HSE06 (partly with r2SCAN force constants) + T-matrix and Boltzmann transport predicts that manganese substituting for zinc (Mn$_\text{Zn}$) in Ga1 In1 O4 Zn1 (space group R3m) (modeled as ordered, 1 x 10^20 defects per cm^3 of charge +3 and 2 unpaired spins, ignoring phonon scattering by free carriers, mean over all directions) (remark: the same calculation in r2SCAN missed its lab check on dopants that give free carriers; the defect's scattering is probably a little low; leaves out scattering by the defect's spin or reorientation; the real, disordered material conducts heat much less well) has a lattice thermal conductivity at 300 K (with only the defect's force-constant change) of 16.0 W/(m K).
r2SCAN + T-matrix and Boltzmann transport predicts that Cr on Zn's site in wurtzite ZnO (space group P63mc) (charge +1, 3 unpaired electrons, no free-carrier scattering, 1e20 defects/cm³, averaged over directions) (remark: this method missed its lab check on dopants that give free carriers; the defect's scattering is probably a little low; leaves out scattering by the defect's spin or reorientation) has a lattice thermal conductivity at 300 K (with only the defect's force-constant change) of 34.2 W/(m K).
r2SCAN + T-matrix and Boltzmann transport predicts that Re on C's site in 4H-SiC (space group P63mc) (4H polytype, quasi-cubic (k) C site, charge +3, Re relaxed off the site, no free-carrier scattering, averaged over directions) (remark: this method missed its lab check on dopants that give free carriers; the defect's scattering is probably a little low) has a lattice thermal conductivity at 300 K (1e17 defects/cm³) of 422 W/(m K), a lattice thermal conductivity at 300 K (1e18 defects/cm³) of 378 W/(m K), a lattice thermal conductivity at 300 K (1e19 defects/cm³) of 251 W/(m K) and a lattice thermal conductivity at 300 K (1e20 defects/cm³) of 98.0 W/(m K).
PBEsol (partly with r2SCAN force constants) + T-matrix and Boltzmann transport gives phosphorus substituting for zinc (P$_\text{Zn}$) in sphalerite ZnTe ([defect] = 1×10²⁰ cm⁻³, q = +1, ignoring scattering from mobile carriers) (remark: the same calculation in r2SCAN missed its lab check on dopants that give free carriers; the defect's scattering is probably a little low; from a small supercell, whose images affect the defect strongly) a lattice thermal conductivity at 300 K (free paths limited by boundaries to 20 nm) of 2.20 W/(m K), a lattice thermal conductivity at 300 K (free paths limited by boundaries to 100 nm) of 3.82 W/(m K) and a lattice thermal conductivity at 300 K (free paths limited by boundaries to 1000 nm) of 5.79 W/(m K).
r2SCAN + T-matrix and Boltzmann transport predicts that Gd on Ga's site in beta-Ga2O3 (space group C2/m) (octahedral Ga site, neutral, 1e20 defects/cm³, axes b < c < a) (remark: this method missed its lab check) has a lattice thermal conductivity at 300 K (along a) of 10.3 W/(m K), a lattice thermal conductivity at 300 K (along b) of 17.0 W/(m K) and a lattice thermal conductivity at 300 K (perpendicular to a and b) of 13.0 W/(m K).
HSE06 (partly with r2SCAN force constants) + T-matrix and Boltzmann transport predicts that arsenic substituting for silicon (As$_\text{Si}$) in beta-Si$_{3}$N$_{4}$ (q = -3, As relaxed off-site to a vacancy–interstitial-like geometry, no electron–phonon scattering, defect density 1e20 cm⁻³) (remark: the same calculation in r2SCAN missed its lab check on dopants that give free carriers; the defect's scattering is probably a little low; this method makes the pure crystal's conductivity far too high) has a lattice thermal conductivity at 300 K (perpendicular to c) of 51.3 W/(m K) and a lattice thermal conductivity at 300 K (along c) of 80.6 W/(m K).